DFT results

When PmCoH₆ (R-3m) is calculated with r²SCAN, the electron effective mass for density of states calculations is 2.2 m0, the effective density of states in the conduction band at 300 K is 8.2e+19 per cm³, the gap to the next-higher conduction band is 2.62 eV, the m_h is 7.1 m0, the density-of-states mass m_d* for holes is 24 m0 and the effective density of states for holes at T = 300 K is 3e+21 per cm³. When Pd₄AgAu₄ (I4/mmm) is calculated with r²SCAN, the avg. Bader vol. (Pd) is 15.4 Å^3, the avg. Bader vol. (Ag) is 14.8 Å^3 and the avg. Bader vol. (Au) is 17.5 Å^3. We ran r²SCAN+rVV10 on In₄Bi (P-3m1) and found that its In–In nearest-neighbor distance is 3.32 Å and its Bi–Bi nearest-neighbor distance is 3.37 Å. When Ag₄Se₂S (C2/m) is calculated with r²SCAN, the ε′(633 nm) is 9.7 and the Im(ε) at 633 nm is 6.3.